[RPBE//rev-vdW-DF2] Al(CH₃)₃* + MoO₂Br₂* → Al(CH₃)₃Br* + MoO₂Br* on Mo(111) (remark: this method puts whole depositions too far uphill): energy change of the surface reaction, each species adsorbed on its own = 1.03 eV
[r2SCAN+rVV10//rev-vdW-DF2] surface step RuCl₂(CO)₃* + AlCl₂* → RuCl(CO)₃* + AlCl₃* on the aluminum-terminated (100) face of RuAl (remark: this method puts whole depositions too far uphill): energy change of the surface reaction, each species adsorbed on its own = -1.35 eV
[rev-vdW-DF2] surface reaction SiH₂I* → SiH₂* + I* on the Ni-terminated δ-Ni₂Si(100) surface (axes b < a < c) (remark: not checked against measurements; a pose with a barely broken bond is lower): energy change of the surface reaction, each species adsorbed on its own = -0.23 eV
[optB88-vdW//r2SCAN+rVV10] (3 NH₂ + 1 NH₃) per 4 top Al atoms on AlN(0001), reaction N-H* + MoO2Br2 → N-MoOBr2(OH)*, 1.00 nm² cell (remark: not checked against measurements; other bonds change too; the polar slab has an unscreened field): reaction energy before product desorption, relative to the separated reactants, with the surface annealed = -0.91 eV
[RPBE//rev-vdW-DF2] C₂H₄* + O* -> CH₂CH* + OH* on Ir (111) (remark: not checked against measurements): energy change of the surface reaction, each species adsorbed on its own = 0.14 eV
[r2SCAN+rVV10//rev-vdW-DF2] the reaction PF3* → PF2* + F* on Co(0001) (remark: not checked against measurements): energy change of the surface reaction, each species adsorbed on its own = -0.10 eV
[r2SCAN+rVV10] OH- and NH-terminated β-Si₃N₄(0001) (6.0 OH/nm², 6.0 NH/nm²), reaction N-H* + MoOF4 → N-MoOF3* + HF, 1.50 nm² cell (remark: not checked against measurements; the gaseous product is hardly bound there; the slab has a lower form): reaction energy to the adsorbed products, relative to the separated reactants = 0.76 eV
[r2SCAN+rVV10] methyl-terminated OSG (SiCOH) with Me/Si ≈ 0.67 (Si₂₇C₁₈O₄₅H₅₄ cell), reaction Si-O + H2O → Si-OH + H-O of one molecule with one Si-O bond, lowest found in a search over such bonds (remark: this method missed its lab check on reaction energies; the glass is a bond-switching model): energy of the product minus that of the free molecule plus the empty glass = -0.49 eV
[r2SCAN+rVV10//rev-vdW-DF2] the reaction CH3CHCH2* → CH2CHCH2* + H* on Co/Si-terminated CoSi(100) precovered with 15.4 Si per nm², 1.17 nm² cell (remark: not checked against measurements; the surface itself rearranges; the layer rearranges into a higher form than its reference, and a lower one may exist; the slab's lower magnetic state isn't used): energy change of the surface reaction, each species adsorbed on its own = -0.15 eV
[ωB97M-V//r2SCAN+rVV10] clean GaAs (110), reaction Ga(CH3)3(g) → Ga(CH3)2* + CH3* (dissociative adsorption; Ga(CH3)2 goes to the As atom and CH3 to the Ga atom) at two top atoms that surface each other across a trough (bare Ga and bare As), 1.35 nm² cell (remark: not checked against measurements): reaction energy relative to the separated reactants = -1.10 eV
[r2SCAN+rVV10] otherwise uncovered Si₀.₅Ge₀.₅(001)-2×1, commensurate with the silicon lattice at −2.0% strain, reaction SiH3* → SiH2* + H* (decomposition of an adsorbed fragment; the group's H moves to a surface Si atom that is three or more bonds from its site, and its Si atom bonds to a surface Ge atom that is two bonds from its site) at the two atoms of one dimer (Si-SiH3 and Si-H), 2.36 nm² cell (remark: not checked against measurements; a state with two lone dangling bonds may have a lower, spin-polarized form; one random arrangement of the alloy; the reference surface relaxed to a lower form): reaction energy, E(products) − E(reactants) = -0.27 eV
[optB88-vdW//rev-vdW-DF2] the reaction Al(CH2CHCH2)Cl* → AlCl* + CH2CHCH2* on Al/Co-terminated CoAl(110) (remark: this method puts whole depositions too far uphill): energy change of the surface reaction, each species adsorbed on its own = -0.26 eV
[r2SCAN+rVV10//rev-vdW-DF2] PtCl₂(CO)₂* + SiCl₃* → PtCl(CO)₂* + SiCl₄* on the Si-terminated PtSi(011) surface (b < a < c) (remark: this method puts whole depositions too far uphill; a pose with a barely broken bond is lower; a bond is so stretched that an adsorbate may be little more than its pieces): energy change of the surface reaction, each species adsorbed on its own = 0.25 eV
[rev-vdW-DF2] the reaction SiFN(CH3)2* → N(CH3)2* + SiF* on Si-terminated tetragonal MoSi2(112) (remark: not checked against measurements; the surface itself rearranges): energy change of the surface reaction, each species adsorbed on its own = 0.16 eV
[HSE06-D3(BJ)//r2SCAN+rVV10] amorphous Al2O3 with 7.2 OH per nm², reaction MoOF4 → MoOF3* + F* at a full inhibitor layer of acetylacetone (enol) (bound by Hacac + OH* → C5H7O2* + H2O; 3.6 per nm²), less one molecule per cell,, 1.11 nm² cell (remark: not checked against measurements; in the adsorbed product the ligand only bridges to the surface; one patch of a glass that a learned potential made; the slab has a lower form): reaction energy to the adsorbed products, relative to the separated reactants = -1.54 eV
[r2SCAN+rVV10//rev-vdW-DF2] the reaction CH3C* → CH3* + C* on Ru/Si-terminated CsCl-type RuSi(110) (remark: not checked against measurements): energy change of the surface reaction, each species adsorbed on its own = 0.83 eV
[HSE06-D3(BJ)//r2SCAN+rVV10] a-HfO₂ (6.7 OH/nm²), reaction O-H* + MoF6 → O-MoF5* + HF (with that O pulled off the surface), 1.19 nm² cell (remark: not checked against measurements; one patch of a glass that a learned potential made; other bonds change too): reaction energy to the adsorbed products, relative to the separated reactants = -2.33 eV, ΔE_rxn (separated reactants → separated products) = -1.60 eV, energy cost of desorbing the volatile by-product = 0.73 eV
[rev-vdW-DF2//r2SCAN+rVV10] chlorine-passivated silicon (001) surface with 2×1 periodicity, reaction Sn (second layer) + Si (top layer) → Sn (top layer) + Si (second layer) (direct exchange between the top two layers; the two bonded atoms swap places directly, with no adatom or vacancy to help), 2.36 nm² cell (remark: not checked against measurements): reaction energy, E(products) − E(reactants) = -0.01 eV
[optB88-vdW//rev-vdW-DF2] reaction H2* → 2 H* on Ru(0001) precovered with 1.9 dmpd per nm², 1.59 nm² cell, dmpd: 2,4-dimethylpentadienyl (remark: not checked against measurements; an adsorbed state may be short-lived): energy change of the surface reaction, each species adsorbed on its own = -0.66 eV
[r2SCAN+rVV10//rev-vdW-DF2] surface reaction Mo(NH₂)Cl(ads) → Mo(NH)Cl(ads) + H(ads) on the Mo/N-terminated (001) plane of β-Mo₂N (remark: this method puts whole depositions too far uphill; the program warned about an electronic state): energy change of the surface reaction, each species adsorbed on its own = -0.07 eV
[optB88-vdW//r2SCAN+rVV10] methylated amorphous SiO2 (a model of SiOCH), with 2.8 Si-CH3 and 1.4 OH per nm², reaction O-H* + Ru(cymene)(chd) → O-Ru(chd)(cymene·H)* (Ru(cymene)(chd) = (1,3-cyclohexadiene)(p-cymene)ruthenium) at a full inhibitor layer of acetic acid (bound by AcOH + OH* → C2H3O2* + H2O; 0.7 per nm²), 1.45 nm² cell (remark: not checked against measurements; one patch of a glass that a learned potential made; the slab may have a lower form): reaction energy to the adsorbed products, relative to the separated reactants = 0.21 eV
[ωB97M-V//r2SCAN+rVV10] bare amorphous InGaZnO4, etch step HBr(g) → Br (on 2 Zn) + H (on 1 O) (HBr splitting its H-Br bond, starting over Ga and O), 1.16 nm² cell (remark: not checked against measurements; one patch of a glass that a learned potential made): reaction energy from the separated reactants to the product = -2.86 eV
[optB88-vdW//r2SCAN+rVV10] native oxide of Co metal (wurtzite CoO(0001) model, 5.7 bridging OH groups per nm²), reaction [C2H3O2]* + HfCl4 → Cl* + [C2H3O2]HfCl3* at a full inhibitor layer of acetic acid (bound by AcOH + OH* → C2H3O2* + H2O; 5.7 per nm²), less one molecule per cell,, 1.40 nm² cell (remark: not checked against measurements; other bonds change too; this method nearly closes the oxide's gap): reaction energy to the adsorbed products, relative to the separated reactants = -1.54 eV
[r2SCAN+rVV10//rev-vdW-DF2] *SiH₂OCH₃ → *CH₃O + *SiH₂ on the Si-terminated (101̄2) facet of TaSi₂ (remark: not checked against measurements; the surface itself rearranges): energy change of the surface reaction, each species adsorbed on its own = -0.26 eV
[r2SCAN+rVV10//rev-vdW-DF2] the reaction CH2CHCHC* → CHCHCHC* + H* on N/Ti-terminated TiN(100) (remark: not checked against measurements): energy change of the surface reaction, each species adsorbed on its own = 0.85 eV
[rev-vdW-DF2] the reaction SiCl3F* → SiCl2F* + Cl* on Si-terminated NiSi2(111) (remark: not checked against measurements): energy change of the surface reaction, each species adsorbed on its own = -0.92 eV
[RPBE//rev-vdW-DF2] SiH₂Cl₂* dissociation to SiHCl₂* + H* over Br-precovered (8.8 nm⁻²), Si-terminated C54-TiSi₂(111), 1.36 nm² cell (remark: not checked against measurements; the surface itself rearranges; the layer rearranges into a lower form than its reference; the layer rearranges into a higher form than its reference, and a lower one may exist; an adsorbed state may be short-lived; the layer has a lower arrangement that the search missed; the search may have missed a lower arrangement of the layer; may include a further rebuilding of the surface; the layer is metastable): energy change of the surface reaction, each species adsorbed on its own = 1.03 eV
[rev-vdW-DF2] Si₂* → 2 Si* on the Al-terminated (110) surface of Al₃Ti (remark: not checked against measurements): energy change of the surface reaction, each species adsorbed on its own = -0.15 eV
[RPBE//r2SCAN+rVV10] Si(100)-(2×1), with one F on each dimer atom, etch step (*Si)2(*SiF)Si• + ClF3(g) → (*Si)2(*SiF)SiF + ClF2(g) (the dangling bond taking F from ClF3), 1.18 nm² cell (remark: not checked against measurements; other bonds change too): reaction energy to the adsorbed products, referenced to the separated reactants, excluding desorption = -4.97 eV
[RPBE//rev-vdW-DF2] the reaction (CH3)3CNH* → (CH3)3CN* + H* on Al-terminated Al3Ta(110) (remark: not checked against measurements): energy change of the surface reaction, each species adsorbed on its own = 0.69 eV
[optB88-vdW//rev-vdW-DF2] elementary step HF(ads) + O(ads) → OH(ads) + F(ads) on Rh(211) (remark: not checked against measurements): energy change of the surface reaction, each species adsorbed on its own = -0.79 eV
[r2SCAN on r2SCAN+rVV10 geometries] Zr₂Al₂O₇ in the amorphous state, reaction Al-O + HF → Al-F + H-O of one molecule with one Al-O bond, lowest found in a search over such bonds (remark: the same calculation in r2SCAN+rVV10 missed its lab check on reaction energies; a learned potential made the glass; the search is unsure in glasses with a metal; the attacked bond doesn't fully break): energy of the product minus that of the free molecule plus the empty glass = -1.14 eV